Computed values

Compound; System; Theory; Proportion of the vibrational mode's kinetic energy carried by an O neighbour 1.63 Å away from the Si of the defect (lesser share of 2 such neighbours); Mode kinetic energy fraction on O at 1.62 Å from the defect Si atom (3rd highest value among 3 such neighbors); Angle of the mode eigenvector to the crystallographic c axis at one of the defect's two silicon atoms [°]
hexagonal GeO2; Si_Ge–Si_Ge center, charge 0, C1 symmetry, local vibrational mode: the 8th highest of 16, in a phonon gap; r2SCAN; 0.03; 0.03; 52